According to Boltzmann equation in r²SCAN, with W's mass set to 58.7, NiWO4 (P2/c) (temperature: 300, mass of: W, mass: 58.7) (remark: without scattering by spins) has an orientation-averaged phonon thermal conductivity at 300 K from the Boltzmann transport equation using r²SCAN and a modified mass for one element of 10.89 W/m-K, a r2SCAN Boltzmann-transport lattice thermal conductivity κl along the best-conducting direction at 300 K after mass substitution on one element of 14.29 W/m-K, a lattice thermal conductivity along the least conductive direction at 300 K (BTE, r2SCAN, one element's atomic mass modified) of 8.62 W/m-K, a κ_lat anisotropy ratio (max/min) at 300 K from the r2SCAN phonon BTE with mass substitution on a single element of 1.66, an orientationally averaged lattice thermal conductivity κl at 300 K with monoisotopic elements and mass substitution on one species (Peierls–Boltzmann equation, r2SCAN) of 11.01 W/m-K and a BTE-calculated LTC along the a axis at 300 K using r2SCAN with one element assigned a different mass of 9.82 W/m-K. According to r2SCAN, orthorhombic TiSc₂O₅ (Pnma) has an E_form of -3.63 eV per atom. According to r²SCAN+rVV10, Mg3BiSb (P3m1) has a total (electronic + ionic) dielectric constant of 27.1. According to r2SCAN, orthorhombic InCa₂N (Cmcm) has a compression modulus of 48 GPa.